{"compound": "orthorhombic NH4At", "space_group": "Imm2", "system": "under biaxial strain of -2% in the (001) plane", "method": "PBEsol", "mean electronic relative permittivity": 3.318, "long-wavelength refractive index (mean over directions)": 1.822}